Simulation summary

- Sb2SeTe2, ultrathin sheet: optB88-vdW (remark: doubtful) electron affinity 4.98 eV
- SnGeBi4Se8, ultrathin sheet, ε_biax = -1.2% in plane: DFT-LDA (remark: doubtful) electron affinity 5.50 eV
- In4Se3S, ultrathin sheet: DFT (PBE) (remark: doubtful) electron affinity 4.53 eV
- SnSSe, sheet, +3% biaxial strain in its plane: DFT (PBEsol) electron affinity 5.46 eV
- Ge2SSe, sheet, +2.4% biaxial strain in its plane: revTPSS electron affinity 3.46 eV
- SnGeBi4Te8, ultrathin sheet, uniaxial strain ε_yy = +1%, y in-plane and ⊥ shortest lattice vector: DFT-LDA (remark: doubtful) electron affinity 5.13 eV
- GeSe, ultrathin sheet, ε_xx = +2.4%, other strain components zero, x ∥ shortest lattice vector: HSE06@PBE electron affinity 3.32 eV
- ZrHfO3Te, ultrathin sheet, -1% uniaxial strain along the shortest lattice vector: HSE06@PBE (remark: doubtful) electron affinity 3.66 eV